PBEsol+D3(BJ) predicts that InGeBi (space group Cm, monoclinic) has a density of electronic states g(E) within roughly 0.2 eV on either side of the Fermi level of 0.458 states/eV per atom.

OFR2 predicts that Ti4CoAu (space group P4/mmm, tetragonal) (remark: doubtful: it includes the strain energy of another functional's geometry) has a ΔEf of -0.34 eV/atom.

PBEsol+DMFT gives Al3Co4Ag (space group P3m1) a largest screened d-shell local moment in the paramagnetic phase of 1.106 Bohr magnetons, a largest instantaneous d-shell magnetic moment of 1.733 Bohr magnetons and a QP mass enhancement of 2.126.

SevenNet-0 (machine-learned potential) gives CsNa2Bi (space group R3m, rhombohedral) a bulk elastic modulus of 10 GPa.

PBE0 gives Cd5SSeTe3 (space group Cm, monoclinic) ((001) plane strained biaxially by +4.5%, remaining dimensions unchanged) a calculated minimum direct band gap of 1.654 eV.

r2SCAN gives InAl2GaSb3As (space group Pm) (+1% biaxial strain in the (001) plane) an average volume per atom of 29.4 Å^3/atom.

HSE06 gives Be3HgS4 (space group P-43m) (on the lattice of Be3HgSe4) a calculated minimum direct band gap of 3.000 eV, a hole effective mass mh* harmonically averaged over directions of 0.484 m₀, a VRH shear modulus G of 33.75 GPa, an isotropic Young's modulus in the Voigt–Reuss–Hill (VRH) scheme of 79.98 GPa, a C11 of 84.52 GPa and a C12 of 21.23 GPa.

LAK predicts that TaTi3C2Ge2 (space group Pmm2, orthorhombic) (uniaxial [001] strain of +1.6%) has an energy relative to the unstrained structure of 2.306 meV/atom and a uniaxial stress (+ tensile, − compressive) of 3.635 GPa.

MS0 predicts that In6NP3As2 (space group Pm, monoclinic) has a calculated E_gap of 0.00 eV.

r2SCAN+D3(BJ)-ATM predicts that RhIn2 (space group Fm-3m, cubic) has a ΔEf of -0.40 eV/atom.

LDA gives C7H11NO5 (space group P-1, triclinic) (uniaxial [010] strain of +1%) a calculated E_gap of 2.68 eV.

PBEsol gives HfZr2Pt4Bi4 (space group I-42m) (+3.38% shear strain between [100] and [001]) (remark: doubtful: the gap is so narrow that the bands may be crossed or inverted) a calculated E_gap of 0.13 eV.

rev-vdW-DF2 predicts that Mo4S2Se5Te (space group P3m1) has an average volume per atom of 20.3 Å^3/atom.

MACE-MPA-0 (machine-learned potential) gives W4Ni (space group I4/m) (-3% biaxial strain in the (001) plane) an energy relative to the unstrained structure of 18.63 meV/atom and a half-trace of the in-plane stress tensor (compression negative) of -6.120 GPa.

HSE06+D3 gives C6H14S5 (space group C2, monoclinic) (pressure: 3 GPa) a me* of 1.01 m₀.

PBEsol gives Mg4Ta2Pd3Pt3 (space group P4/mmm, tetragonal) a calculated E_gap of 0.00 eV.

As measured, CsPbI3 (phase not stated) has a refractive index of 2.46 (at 435 nm). r2SCAN gives CsPbI3 (space group Cmcm, orthorhombic) an E_onset (α = 10 μm⁻¹) of 2.973 eV, a reflectance at 589 nm of 17.11 %, a refractive index n (λ = 589 nm) of 2.411, an absorption index k at 589 nm of 0.000, a refractive index n (λ = 193 nm) of 1.818 and an absorption index k at 193 nm of 0.625.

EAM (force field) gives Fe5Co5PtNi (space group Imm2) (+0.5% biaxial strain in the (001) plane) an energy relative to the unstrained structure of 0.261 meV/atom and a half-trace of the in-plane stress tensor (compression negative) of 0.739 GPa.

LAK gives Ga3PAs2 (space group I-4m2, tetragonal) an average volume per atom of 22.9 Å^3/atom.

r2SCAN gives TaW2 (space group P63/mmc) a ΔEf of 0.09 eV/atom.

r2SCAN predicts that Sc2OsNi (space group P4/mmm) has an average band velocity magnitude at EF of 4.943 10⁵ m/s, a VRH shear modulus G of 69.05 GPa, an isotropic Young's modulus in the Voigt–Reuss–Hill (VRH) scheme of 177.8 GPa, a C11 of 255.6 GPa, a C12 of 91.63 GPa and a C13 of 82.34 GPa.

Measurements on unstrained Ga2O3 (C2/m) find a band gap of 4.7 eV (approximate value). r2SCAN+D4 gives Ga2O3 (space group Pnma, orthorhombic) (uniaxial [100] strain of +1.5%) a calculated E_gap of 2.07 eV.

PBEsol+DMFT gives Sc2FeAl4Ge2 (space group I4/mmm) a largest screened d-shell local moment in the paramagnetic phase of 0.180 Bohr magnetons, a largest instantaneous d-shell magnetic moment of 1.600 Bohr magnetons and a QP mass enhancement of 1.107.

HSE06+D3(BJ) gives ordered HfS1.5Te0.5 (space group P3m1, trigonal) a density of electronic states g(E) within roughly 0.2 eV on either side of the Fermi level of 0.160 states/eV per atom.